DFT results

When polar orthorhombic (Pca21) ZrO2 with S on 6.25% of the anion sites (stress-free Zr32O60S4 supercell, uniform ferroelectric switching through the tetragonal phase) is calculated with DFT-LDA (remark: not checked against measurements; the tetragonal structure is distorted), the energy barrier for polarization reversal is 114.6 meV per formula unit, the energy of the switched state referenced to the as-built state, dopants staying on the same sites is 0.0 meV per formula unit and the ½ΔP on switching, c-axis component is 67.5 μC/cm².

When vacancy-compensated, anion-doped Pca2₁ ZrO2 with N on 3.12% of anion sites and 1.56% of O sites empty (film normal (111), +2% biaxial strain, Zr32O61N2 supercell, collective polarization reversal through Pbcm (No. 57), oxygen crossing the cation planes) is calculated with r2SCAN+rVV10 (remark: not checked against measurements), the energy barrier for polarization reversal is 159.7 meV per formula unit, the energy of the switched state referenced to the as-built state, dopants staying on the same sites is 17.4 meV per formula unit, the ½ΔP on switching, c-axis component is 70.1 μC/cm² and the spontaneous polarisation normal to the film surface, P_s,⊥ is 39.8 μC/cm².

We ran r2SCAN meta-GGA on polar orthorhombic HfO2 whose cation sites are 3.12% Al and 3.12% Y, with 1.56% of the O sites vacant to compensate (fully relaxed, one Hf30AlYO63 SQS, uniform shift-across (SA) switching path through Pbcm, O passing through the cation planes) (remark: not checked against measurements) and found that its energy barrier for polarization reversal is 161.3 meV per formula unit, its energy of the switched state referenced to the as-built state, dopants staying on the same sites is -0.8 meV per formula unit and its ½ΔP on switching, c-axis component is 71.8 μC/cm².

When polar orthorhombic (Pca21) Hf0.5Zr0.5O2 with La on 6.25% of the cation sites and Ta on 6.25% of the cation sites ((001) film at 0% biaxial strain, one quasi-random Hf14Zr14La2Ta2O64 cell, uniform polarization reversal with the polar and spacer layers swapping roles) is calculated with DFT-LDA (remark: not checked against measurements), the energy barrier for polarization reversal is 38.5 meV per formula unit, the energy of the switched state referenced to the as-built state, dopants staying on the same sites is -4.0 meV per formula unit and the ½ΔP on switching, c-axis component is 53.9 μC/cm².

When polar orthorhombic ZrO2 (space group 29) with cation-site Be at 3.12% and compensating O vacancies on 1.56% of the O sublattice (uniform switching through the tetragonal structure, (001) film, ε_biax = -2%, one quasirandom Zr31BeO63 cell) is calculated with r2SCAN meta-GGA (remark: not checked against measurements), the energy barrier for polarization reversal is 21.6 meV per formula unit, the energy of the switched state referenced to the as-built state, dopants staying on the same sites is 4.9 meV per formula unit and the ½ΔP on switching, c-axis component is 52.9 μC/cm².

When wurtzite ZnS alloyed with Cd at 8.33% of the cation sites (stress-free, single Zn44Cd4S48 special quasirandom structure, lowest-barrier path found without constraints for polarization reversal in 48 formula units) is calculated with HSE06 on r2SCAN+rVV10 geometries (remark: not checked against measurements), the energy barrier for polarization reversal is 70.1 meV per formula unit.

When cation-codoped polar orthorhombic HfO2 containing Al (12.5% of cation sites) and Mo (6.25% of cation sites) (stress-free, one Hf26Al4Mo2O64 SQS, homogeneous ferroelectric reversal along the tetragonal-mediated path) is calculated with GGA-PBEsol (remark: not checked against measurements; the tetragonal structure is distorted), the energy barrier for polarization reversal is 18.3 meV per formula unit, the energy of the switched state referenced to the as-built state, dopants staying on the same sites is -11.8 meV per formula unit and the ½ΔP on switching, c-axis component is 40.2 μC/cm².

We ran r2SCAN+rVV10 on polar orthorhombic HfO2 (space group 29) with cation-site Sc at 12.5% and compensating O vacancies on 3.12% of the O sublattice (biaxially strained (+2%) (001) film, single Hf28Sc4O62 SQS, coherent polarization reversal, O-crossing path through Pbcm (cation planes traversed)) (remark: not checked against measurements; includes an atom's hop to another site) and found that its energy barrier for polarization reversal is 164.0 meV per formula unit, its energy of the switched state referenced to the as-built state, dopants staying on the same sites is 12.9 meV per formula unit and its ½ΔP on switching, c-axis component is 69.4 μC/cm².

When wurtzite AlN co-doped with Zn (16.7% of cation sites) and Si (16.7% of cation sites) ((0001) epitaxial film, -3% biaxial strain, alloy modeled by one Al32Zn8Si8N48 SQS, polarization reversal of 48 formula units along the lowest path found without constraints) is calculated with DFT-LDA (remark: not checked against measurements), the energy barrier for polarization reversal is 103.5 meV per formula unit.

When polar orthorhombic HfO2 (space group 29) with cation-site Tb at 12.5% and compensating O vacancies on 3.12% of the O sublattice (stress-free, single Hf28Tb4O62 special quasirandom structure, lowest-barrier path found without constraints for polarization reversal in 32 formula units) is calculated with r2SCAN meta-GGA (remark: not checked against measurements; its saddle is one of uniform reversal), the energy barrier for polarization reversal is 39.0 meV per formula unit.

We ran HSE06 on r2SCAN+rVV10 geometries on polar orthorhombic HfO2 (space group 29) with cation-site Er at 6.25% and compensating O vacancies on 1.56% of the O sublattice (biaxially strained (-2%) (001) film, single Hf30Er2O63 SQS, coherent polarization reversal by exchange of the polar and nonpolar spacer layers) (remark: not checked against measurements) and found that its energy barrier for polarization reversal is 63.7 meV per formula unit.

When polar orthorhombic HfO2 (space group 29) with cation-site La at 6.25% and compensating O vacancies on 1.56% of the O sublattice ((111) epitaxial film, +1% biaxial strain, alloy modeled by one Hf30La2O63 SQS, polarization reversal of 32 formula units along the lowest path found without constraints) is calculated with r2SCAN+rVV10 (remark: not checked against measurements), the energy barrier for polarization reversal is 49.9 meV per formula unit.

We ran r2SCAN+rVV10 on wurtzite AlN with Fe on 16.7% of the cation sites (stress-free, one quasi-random Al40Fe8N48 cell, uniform polarization reversal through the layered hexagonal structure) (remark: not checked against measurements; an electronic state is unsure) and found that its energy barrier for polarization reversal is 199.6 meV per formula unit, its energy of the switched state referenced to the as-built state, dopants staying on the same sites is -0.1 meV per formula unit and its ½ΔP on switching, c-axis component is 125.4 μC/cm².

When wurtzite AlN alloyed with Y at 25% of cation sites, with Y filling contiguous (0001) planes in turn (unstressed, Al36Y12N48 simulation cell, polarization switching of 48 f.u. along the lowest unconstrained path identified) is calculated with r2SCAN meta-GGA (remark: not checked against measurements), the energy barrier for polarization reversal is 36.7 meV per formula unit.

When wurtzite GaN with Sr on 12.5% of the cation sites and Ge on 12.5% of the cation sites (stress-free, one quasi-random Ga36Sr6Ge6N48 cell, lowest unconstrained path found for polarization reversal in 48 formula units) is calculated with HSE06 on r2SCAN+rVV10 geometries (remark: not checked against measurements), the energy barrier for polarization reversal is 87.2 meV per formula unit.

When polar orthorhombic HfO2 (space group 29) with cation-site La at 12.5% and compensating O vacancies on 3.12% of the O sublattice (biaxially strained (0%) (001) film, single Hf28La4O62 SQS, coherent polarization reversal, O-crossing path through Pbcm (cation planes traversed)) is calculated with HSE06 on r2SCAN+rVV10 geometries (remark: not checked against measurements; includes an atom's hop to another site), the energy barrier for polarization reversal is 201.2 meV per formula unit.